Calculated properties

The reaction (O)2Zr(NMe2)2* + H2O → (O)2Zr(NMe2)(OH)* + HNMe2 (co-reactant's ligand exchange; following O-H* + Zr(NMe2)4 → O-Zr(NMe2)3* + HNMe2 and then O-H* + O-Zr(NMe2)3* → (O)2Zr(NMe2)2* + HNMe2; the grafted Zr is bonded to two O and one OH of the surface) on amorphous SiO₂ surface with 4.1 OH groups per square nanometer (1.45 nm² surface cell) was studied in r2SCAN+rVV10 (remark: this method missed its lab check on barriers; a barrierless path may exist; one patch of a glass that a learned potential made), where its E(TS) − E(adsorbed reactants) equals 0.27 eV, its energy of the activated complex with the isolated reactants taken as zero equals -0.55 eV, its reverse barrier height measured from the adsorbed product state equals 1.11 eV and its overall activation energy (maximum energy increase from any state to any later state, including desorption) equals 1.15 eV.
The reaction O-H* + O-Sn(NMe2)3* → (O)2Sn(NMe2)2* + HNMe2 (later ligand exchange; following O-H* + Sn(NMe2)4 → O-Sn(NMe2)3* + HNMe2; the grafted Sn is bonded to one O of the surface) on Si(100)-2×1 saturated with coadsorbed OH and H (one pair per dimer, all OH on one side of the row) (1.18 nm² surface cell) was studied in HSE06-D3(BJ)//r2SCAN+rVV10 (remark: r2SCAN+rVV10 missed its lab check on barriers; may be largely strain), where its activation energy equals 0.37 eV, its reverse barrier height measured from the adsorbed product state equals 0.51 eV and its overall activation energy (maximum energy increase from any state to any later state, including desorption) equals 0.50 eV.
The reaction OH* + N2H4 → NHNH2* + H2O (surface group's replacement) on hydroxylated wurtzite ZnO(0001), with 5.6 bridging OH per nm² (1.08 nm² cell) was studied in HSE06-D3(BJ)//r2SCAN+rVV10 (remark: not checked against measurements; a more strongly bound state lies off this path; the polar slab has an unscreened field; the product isn't quite the equation's), where its surface reaction barrier from the adsorbed reactant, E_act equals 0.16 eV and its overall activation energy, largest rise from any state to a later one, with desorption included equals 1.19 eV.
The reaction O-H* + AlMe3 → O-AlMe2* + CH4 (first ligand exchange) on GaAs(110) passivated with OH on Ga and H on As, one on each top-layer atom (surface cell area 1.35 nm²) was studied in rev-vdW-DF2//r2SCAN+rVV10 (remark: r2SCAN+rVV10 missed its lab check on barriers), where its surface reaction barrier from the adsorbed reactant, E_act equals 0.75 eV, its ΔE‡ measured from the infinitely separated reactants equals -0.64 eV and its reverse reaction barrier relative to the adsorbed product state equals 2.04 eV.
Within r2SCAN+rVV10, the reaction N-AlCl2* + NH3 + NH3 → N-AlCl(NH2)* + NH3·HCl (co-reactant's ligand exchange; following N-H* + AlCl3 → N-AlCl2* + HCl; the grafted Al is bonded to one N and two NH2 of the surface) on AlN(101̄0) terminated by Al–NH₂ and N–H groups (one per surface Al and N, respectively) (0.93 nm² surface cell) (remark: this method missed its lab check on barriers) is found to have an E(TS) − E(adsorbed reactants) of 0.90 eV, an energy of the activated complex with the isolated reactants taken as zero of -0.05 eV and an activation energy of the back reaction from an intermediate of 0.87 eV.
Within rev-vdW-DF2//r2SCAN+rVV10, the reaction O-Ti(OiPr)3* → O-Ti(OH)(OiPr)2* + MeCH=CH2 (alkene elimination; following O-H* + Ti(OiPr)4 → O-Ti(OiPr)3* + iPrOH; the grafted Ti is bonded to one O and one OH of the surface) on hydroxylated anatase TiO₂(001) with 4.7 terminal OH/nm² (surface cell area 1.28 nm²) (remark: not checked against measurements; the forward barrier counts from a state in which a bond has already changed) is found to have an Ea from an intermediate of 1.75 eV and a reverse reaction barrier relative to the adsorbed product state of 0.89 eV.
Within rev-vdW-DF2//r2SCAN+rVV10, the etch step (*NH)2(*O)SiF + HF(g) + H2O(g) → (*NH)(*O)SiF2 + *NH2 + H2O(g) (HF breaking the Si-N back bond, with H2O as the proton's relay) on amorphous Si₂N₂O terminated with 1.7 NH₂, 3.4 OH and 3.4 NH groups per nm² (before its 1.71 Å bond breaks, the reacting Si has bonded neighbors F at 1.59 Å, O at 1.64 Å and N at 1.69 and 1.71 Å, simulation cell area 1.18 nm²) (remark: r2SCAN+rVV10 missed its lab check on barriers; a higher saddle may lie on the way; a proton is already shared or passed in the adsorbed state; its edge-sharing tetrahedra may be unusually reactive; one patch of a glass that a learned potential made; one site of one small amorphous model; the surface is metastable, as it has a lower form) is found to have an E(TS) − E(adsorbed reactants) of 1.21 eV.
Within HSE06-D3(BJ)//r2SCAN+rVV10, the reaction AsH2C(CH3)3(g) + CH3* → AsHC(CH3)3* + CH4(g) (exchange with a surface group; the molecule's H atom bonds to the surface group's C atom, and the rest of the molecule stays on the surface) at a surface Ga atom on otherwise clean GaP(001)(2×4) terminated by heterodimers (H adsorbed on a neighboring P atom, simulation cell of 2.36 nm²) (remark: not checked against measurements; the barrier may be largely the molecule's release from another site) is found to have an E(TS) − E(adsorbed reactants) of 1.95 eV, an energy of the activated complex with the isolated reactants taken as zero of 0.75 eV and a reverse barrier height measured from the adsorbed product state of 2.28 eV.
Within HSE06-D3(BJ)//r2SCAN+rVV10, the reaction O-H* + Cu(hfac)(vtms) → O-Cu(vtms)* + Hhfac (first ligand exchange; vtms = vinyltrimethylsilane) on hydroxylated m-HfO₂(1̄11), OH_t = 2.3 nm⁻² and OH_br = 2.3 nm⁻² (t = terminal, br = bridging) (surface cell area 1.31 nm²) (remark: r2SCAN+rVV10 missed its lab check on barriers; a higher saddle may lie on the way; a lower path may exist; other bonds change too) is found to have a surface reaction barrier from the adsorbed reactant, E_act of 2.00 eV.
Within HSE06-D3(BJ)//r2SCAN+rVV10 with a ωB97M-V cluster correction, the etch step (*Ge)2GeF2 + H2O(g) → (*Ge)GeF2(OH) + *GeH (H2O breaking the Ge-Ge back bond; once the site has reacted with 1 F2) on Ge(111), with one F on each top Ge atom (1.25 nm² cell) (remark: r2SCAN+rVV10 missed its lab check on barriers; an adsorbed atom starts beneath the surface) is found to have an E(TS) − E(adsorbed reactants) of 1.32 eV, a transition-state energy minus the sum of the isolated reactant energies of 0.85 eV and a ΔE‡_rev of 0.69 eV.
Within HSE06-D3(BJ)//r2SCAN+rVV10, the etch step *OH + *OH → *O + H2O(g) (H2O forming from OH and a neighbouring OH; once the site has reacted with 2 HF) on In₂O₃(111) (bixbyite, Ia-3, clean surface) (1.78 nm² supercell) (remark: not checked against measurements; the initial surface may have a lower form) is found to have an activation energy of 1.51 eV.
The reaction N-H* + Ta(NtBu)(NEt2)3 → N-Ta(NHtBu)(NEt2)3* (addition across a double bond) on (0001) surface of β-Si₃N₄ covered with NH₂ (6.0 nm⁻²) and NH (6.0 nm⁻²) (1.50 nm² surface cell) was studied in HSE06-D3(BJ)//r2SCAN+rVV10 with a ωB97M-V cluster correction (remark: not checked against measurements), where its E(TS) − E(adsorbed reactants) equals 1.85 eV, its energy of the activated complex with the isolated reactants taken as zero equals 0.79 eV, its ΔE‡_rev equals 0.50 eV and its overall reaction barrier, taken as the largest uphill energy difference from any earlier to any later state equals 1.85 eV.
The ligand transfer F* + Ga(NMe2)3 → NMe2* + GaF(NMe2)2, which hands NMe2 to a top La atom (originally bonded to 9 F) on LaF₃ (0001) surface (surface unit cell of 1.33 nm²) was studied in r2SCAN+rVV10 (remark: this method missed its lab check on barriers; a higher saddle may lie on the way; a lower path may exist), where its forward activation barrier starting from the adsorbed reactant equals 1.65 eV, its relative energy of the transition state, with the separated reactants as zero equals -0.21 eV, its activation energy of the reverse reaction, measured from the adsorbed products equals 0.15 eV and its overall energy barrier, desorption included (largest energy rise from any state to any later state) equals 3.01 eV.
Within rev-vdW-DF2//r2SCAN+rVV10, the etch step *In + *AsH2 + HBr(g) → *In-Br + AsH3(g) (HBr turning AsH2 into AsH3; once the site has reacted with 2 HBr) on uncovered InAs (110) crystal face (1.57 nm² supercell) (remark: not checked against measurements; a higher saddle may lie on the way; a lower path may exist; the saddle covers only a later part of the step) is found to have an E(TS) − E(adsorbed reactants) of 0.49 eV and a transition-state energy minus the sum of the isolated reactant energies of -0.05 eV.
Within HSE06-D3(BJ)//r2SCAN+rVV10, the reaction S-H* + AlMe3 → S-AlMe2* + CH4 (first ligand exchange) on zinc-blende ZnS(110), with one H2S for each top Zn, a third of them split into SH and H (1.22 nm² cell) (remark: r2SCAN+rVV10 missed its lab check on barriers; the reference surface relaxed to a lower form) is found to have a surface reaction barrier from the adsorbed reactant, E_act of 0.31 eV, a ΔE‡ measured from the infinitely separated reactants of -0.76 eV and a reverse reaction barrier relative to the adsorbed product state of 2.04 eV.
The reaction In-O + NH3 → In-NH2 + H-O of one molecule with one In-O bond in a-InGaZnO₄ (at one 2.27 Å bond picked for a low product, with the attacked In bonded to 5 O, and the leaving O to 1 Ga, 2 Zn and 1 In at angles of 90°, 95° and 118° to the bond) was studied in rev-vdW-DF2 on r2SCAN+rVV10 geometries (remark: barely checked against measurements; a learned potential made the glass; other bonds change too; probably about 0.2 eV too low, to judge by coupled cluster on molecules; the search is unsure in glasses with a metal; includes the molecule's move from another atom, where it may react more easily; the attacked bond doesn't fully break), where its ETS − E(lowest state of the molecule beside the bond) equals 2.00 eV.
Within r2SCAN on r2SCAN+rVV10 geometries, the reaction Si-O + H2S → Si-SH + H-O of one molecule with one Si-O bond in FSG (SiOF) with 7 at.% F (modeled as Si₃₆F₈O₆₈) (at the bond with the lowest TS energy found) (remark: barely checked against measurements; the glass is a bond-switching model; probably about 0.2 eV too low, to judge by coupled cluster on molecules) is found to have an ETS − E(lowest state of the molecule beside the bond) of 1.77 eV.
The ligand transfer F* + HCl → Cl* + HF, which hands Cl to a top Ca atom (originally bonded to 7 F) on CaF₂ (111) surface (surface unit cell of 1.52 nm²) was studied in rev-vdW-DF2//r2SCAN+rVV10 (remark: r2SCAN+rVV10 missed its lab check on barriers; a higher saddle may lie on the way), where its forward activation barrier starting from the adsorbed reactant equals 0.13 eV, its relative energy of the transition state, with the separated reactants as zero equals -0.20 eV and its activation energy of the reverse reaction, measured from the adsorbed products equals 0.28 eV.
The etch step *GaF + *N + HF(g) + HF(g) → *GaF-F + *N-H + HF(g) (HF splitting its H-F bond over GaF and N, with a second HF as the proton's relay) on GaN(101̄0) surface with one terminal Ga-F bond per top-layer Ga and one terminal N-H bond per top-layer N (0.99 nm² supercell) was studied in r2SCAN+rVV10 (remark: not checked against measurements; a higher saddle may lie on the way; a lower path may exist; the molecule first splits at other atoms; the saddle covers only a later part of the step), where its E(TS) − E(adsorbed reactants) equals 1.89 eV and its transition-state energy minus the sum of the isolated reactant energies equals 0.69 eV.
The reaction H2O → OH* + H* (dissociative adsorption) on clean monoclinic WO₃(001) (surface cell area 1.08 nm²) was studied in r2SCAN+rVV10 (remark: this method missed its lab check on barriers), where its surface reaction barrier from the adsorbed reactant, E_act equals 1.20 eV, its ΔE‡ measured from the infinitely separated reactants equals -0.04 eV, its backward reaction barrier equals 0.09 eV and its energetic span of the reaction path (largest rise from any state to a later one) equals 1.20 eV.
Within rev-vdW-DF2//r2SCAN+rVV10, the etch step *AlF + *O + HF(g) + HF(g) → *AlF-F + *O-H + HF(g), where F is shared with Al (HF splitting its H-F bond over AlF and O, with a second HF as the proton's relay) on fluorinated (11̄02) surface of α-Al₂O₃, with terminal and bridging F at 8.2 and 8.2 nm⁻² respectively (at a site with one Al that starts bonded to O at 1.83, O at 1.85, O at 1.88, O at 1.94, O at 2.00 and F at 1.93 Å, 1.22 nm² cell) (remark: not checked against measurements; a barrierless path may exist; a higher saddle may lie on the way; the barrier may be largely the molecule's release from another site; the saddle covers only a later part of the step; the surface is metastable, as it has a lower form) is found to have an E(TS) − E(adsorbed reactants) of 2.37 eV and a transition-state energy minus the sum of the isolated reactant energies of 0.37 eV.
Within RPBE//r2SCAN+rVV10, the reaction AsH3(g) → AsH2* + H* (dissociative adsorption; AsH2 goes to the Ga atom and H to the P atom) at two bonded surface atoms (bare Ga and bare P) on clean (110) surface of GaAs (surface cell area 1.35 nm²) (remark: r2SCAN+rVV10 missed its lab check on barriers; the saddle may be that of another motion) is found to have an Ea from an intermediate of 1.02 eV, a ΔE‡ measured from the infinitely separated reactants of 0.81 eV and a reverse activation barrier with an intermediate as starting state of 0.47 eV.
The ligand transfer F* + SiCl2(CH3)2 → Cl* + SiFCl(CH3)2, which hands Cl to a top Ga atom (originally bonded to 3 F and 2 O) on (010) surface of fluorinated β-Ga₂O₃, 11.6 F atoms/nm² (surface unit cell of 1.37 nm²) was studied in r2SCAN+rVV10 (remark: this method missed its lab check on barriers; the surface is metastable, as it has a lower form), where its forward activation barrier starting from the adsorbed reactant equals 0.17 eV, its relative energy of the transition state, with the separated reactants as zero equals -0.80 eV and its activation energy of the reverse reaction, measured from the adsorbed products equals 0.42 eV.
Within RPBE//r2SCAN+rVV10, the reaction SiH4(g) → SiH3* + H* (dissociative adsorption; SiH3 goes to the Ge atom and H to the B atom) at the two atoms of one dimer (bare Ge and bare B) on clean Ge(001)-2×1 (2.56 nm² cell) (remark: r2SCAN+rVV10 missed its lab check on barriers; a higher saddle may lie on the way; the saddle covers only a later part of the step) is found to have an activation barrier relative to the start of the reaction pathway of 0.04 eV and a ΔE‡ measured from the infinitely separated reactants of 0.00 eV.